antipolar orthorhombic (Pbca) Hf0.5Zr0.5O2 with Ti on 6.25% of the cation sites, clamped to the polar phase's (111) plane at +3% biaxial strain, in its own lowest orientation, one quasi-random Hf15Zr15Ti2O64 cell by HSE06 on r2SCAN+rVV10 geometries (remark: not checked against measurements) → calculated electronic band gap (counting any defect levels) 4.47 eV
surface reaction AlBr₃* → AlBr₂* + Br* on the Al-terminated γ-TiAl(110) surface by optB88-vdW//rev-vdW-DF2 (remark: this method puts whole depositions too far uphill) → Δ_rE for separately adsorbed species 0.03 eV
OH-terminated amorphous SiO₂ (4.1 OH nm⁻²), surface O atom (bonded to Si, and to W of the adsorbate; accepting an H bond from O; 0.6 Å below the adsorbate-free surface's top heavy atom) beside the adsorbed product of the step O-H* + O-W(NtBu)2(NMe2)* → (O)2W(NtBu)2* + HNMe2 (earlier: W(NtBu)2(NMe2)2 binds at O-H and loses NMe2 as HNMe2), surface concentration Γ = 0.69 nm⁻² by r2SCAN on r2SCAN+rVV10 geometries (remark: one small patch, and a learned potential made the glass; the surface is metastable, as it has a lower form; the product may have lower forms) → initial-state Bader charge of O (no core hole) -1.45 e, QTAIM charge of O in the presence of the core hole, including the hole's charge -0.84 e
layered hexagonal (held flat) AlN with La on 8.33% of the cation sites, with the dopants filling whole columns along c, stress-free, Al44La4N48 cell by DFT-LDA (remark: not checked against measurements) → a lattice parameter 3.403 Å, lattice constant c 4.117 Å
gas-phase dissociative ionization e⁻ + Pt(acac)2 → Pt(acac) + acac⁺ (rearranged) + 2 e⁻, acac: acetylacetonato by PBE0-D3(BJ)//ωB97X-D3(BJ) (remark: not checked against measurements) → minimum energy thermochemically required for the reaction at 0 K 13.20 eV
third transition state in the aqueous cleavage of the Ge-F bond of [GeF4-F]⁻ by water, 3 further explicit waters, in pure water, associative path; at this point: Ge-F breaks and H transfer by ωB97M-V/SMD//B3LYP-D4 → Wiberg index of the scissile Ge–F bond to the leaving group 0.06, partial charge on the central Ge from IAO population analysis 1.89 e, leaving F atom charge (IAO) -0.58 e
anatase-type TiO₂ with Ti-site co-doping by 1 La and 1 V per 8 formula units, most stable configuration found, fully relaxed cell, Cm symmetry, parent anatase axes a ≤ b by PBEsol on r2SCAN+rVV10 geometries (remark: not checked against measurements; functionals give different space groups) → average a-axis dynamical effective charge of titanium 6.56 e, average Ti Born charge Z* parallel to b 6.29 e, ⟨Z*_cc⟩ of Ti 4.97 e, average a-axis dynamical effective charge of lanthanum 4.40 e, average La Born charge Z* parallel to b 4.56 e, ⟨Z*_cc⟩ of La 5.16 e
AlHCl* dissociation to AlCl* + H* at the (111) surface of nickel by rev-vdW-DF2 (remark: the saddle is mainly another motion than the bond's breaking) → d_TS(Al-H), breaking bond 1.61 Å, modulus of the imaginary harmonic frequency of the transition structure on a rigid slab 103 cm^-1, Bader charge on the adsorbate in the transition state (net) 0.62 e, ΔE_ZPE‡ for the forward reaction -0.02 eV